Calculated properties

| Formula | Symmetry | Method | Remark | Result |
|---|---|---|---|---|
| tetragonal PrOI (praseodymium oxide iodide) | P4/nmm, no. 129 | r²SCAN+rVV10 | 4f levels left out | exfoliation energy (E_exf) 16.1 meV/Å²; E_exfoliation 45 meV atom⁻¹; depth of the monolayer valence band maximum below the vacuum level 6.86 eV; monolayer electron affinity 2.64 eV |
| C4H2N5NaO | P21/c | r²SCAN+rVV10 | - | exfoliation energy (E_exf) 25.6 meV/Å²; E_exfoliation 33 meV atom⁻¹; depth of the monolayer valence band maximum below the vacuum level 7.03 eV; monolayer electron affinity 2.85 eV |
| triclinic C28H16Cu2F8N2O10 | P-1, no. 2 | r²SCAN+rVV10 | - | exfoliation energy (E_exf) 24.7 meV/Å²; E_exfoliation 36 meV atom⁻¹; depth of the monolayer valence band maximum below the vacuum level 6.35 eV; monolayer electron affinity 4.57 eV |
| rhombohedral NbS2 (niobium(IV) sulfide) | R-3m, no. 166 | r²SCAN+rVV10 | - | exfoliation energy (E_exf) 15.3 meV/Å²; E_exfoliation 50 meV atom⁻¹; E_exf (lower-energy stacking) 24.2 meV/Å²; Fermi-level DOS of the isolated layer 0.64 per eV per atom; monolayer work function 5.45 eV |
| triclinic AuF6Ge | P-1, no. 2 | r²SCAN+rVV10 | - | exfoliation energy (E_exf) 21.7 meV/Å²; E_exfoliation 70 meV atom⁻¹; E_exf (unrelaxed layer) 26.3 meV/Å² |
| orthorhombic BrClZn | Pmm2, no. 25 | r²SCAN+rVV10 | - | exfoliation energy (E_exf) 12.3 meV/Å²; E_exfoliation 57 meV atom⁻¹; work function difference ΔΦ between the two faces of the monolayer 0.19 eV; layer thickness between outermost atomic planes 2.84 Å |
| triclinic C20H12FeN8Pd | P-1, no. 2 | r²SCAN+rVV10 | - | exfoliation energy (E_exf) 34.8 meV/Å²; E_exfoliation 41 meV atom⁻¹; depth of the monolayer valence band maximum below the vacuum level 3.33 eV; monolayer electron affinity 1.91 eV |
| monoclinic bismuth protactinium sulfide BiPaS4 | C2/m, no. 12 | r²SCAN+rVV10 | - | exfoliation energy (E_exf) 15.1 meV/Å²; E_exfoliation 71 meV atom⁻¹; E_exf (lower-energy stacking) 15.4 meV/Å² |
| orthorhombic tantalum ruthenium sulfide TaRuS4 | Amm2, no. 38 | r²SCAN+rVV10 | - | exfoliation energy (E_exf) 22.3 meV/Å²; E_exfoliation 68 meV atom⁻¹; E_exf (lower-energy stacking) 23.1 meV/Å²; Fermi-level DOS of the isolated layer 0.31 per eV per atom; monolayer work function 5.19 eV |
| monoclinic tungsten telluride WTe3 | P21/c, no. 14 | r²SCAN+rVV10 | - | exfoliation energy (E_exf) 21.6 meV/Å²; E_exfoliation 82 meV atom⁻¹; depth of the monolayer valence band maximum below the vacuum level 4.58 eV; monolayer electron affinity 4.49 eV |
| monoclinic vanadium telluride V2Te3 | C2/m, no. 12 | r²SCAN+rVV10 | - | exfoliation energy (E_exf) 19.5 meV/Å²; E_exfoliation 70 meV atom⁻¹; depth of the monolayer valence band maximum below the vacuum level 5.01 eV |
| orthorhombic HfNBr (hafnium nitride bromide) | Pmmn, no. 59 | r²SCAN+rVV10 | - | exfoliation energy (E_exf) 14.6 meV/Å²; E_exfoliation 35 meV atom⁻¹; depth of the monolayer valence band maximum below the vacuum level 6.39 eV; monolayer electron affinity 3.86 eV |
| monoclinic AsCoO4 | C2/m, no. 12 | r²SCAN+U+rVV10 | - | exfoliation energy (E_exf) 20.5 meV/Å²; E_exfoliation 47 meV atom⁻¹; E_exf (lower-energy stacking) 21.2 meV/Å²; depth of the monolayer valence band maximum below the vacuum level 8.65 eV |
| rhombohedral lutetium bismuth selenide LuBiSe3 | R3m, no. 160 | r²SCAN+rVV10 | - | exfoliation energy (E_exf) 21.2 meV/Å²; E_exfoliation 61 meV atom⁻¹; work function difference ΔΦ between the two faces of the monolayer 1.23 eV; layer thickness between outermost atomic planes 6.69 Å |
| C2H3BF4LiN | P21/c | r²SCAN+rVV10 | - | exfoliation energy (E_exf) 16.5 meV/Å²; E_exfoliation 24 meV atom⁻¹; depth of the monolayer valence band maximum below the vacuum level 8.61 eV; monolayer electron affinity 0.69 eV; layer thickness between outermost atomic planes 6.68 Å |
| monoclinic Zn2P2Se6 (zinc phosphorus triselenide) | C2/m, no. 12 | r²SCAN+rVV10 | - | exfoliation energy (E_exf) 16.7 meV/Å²; E_exfoliation 57 meV atom⁻¹; E_exf (lower-energy stacking) 17.1 meV/Å²; depth of the monolayer valence band maximum below the vacuum level 5.79 eV |